PdCo3, (0001)-oriented film, about 8 Å thick | PBEsol+SOC | net magnetic moment: 1.40 μB/atom
(100) tetragonal ordered ZnSn0.5Si0.5As2 surface (space group I-42m), 5.7 Å film | HSE | calculated smallest direct gap: 0.914 eV
tetragonal Ni4Pd3Pt (space group I4/mmm) | EAM (force field) | bulk modulus: 170 GPa
(010) orthorhombic Pb2CaTe3 surface (space group Immm), 9.6 Å film | r²SCAN+rVV10 | calculated smallest direct gap: 1.571 eV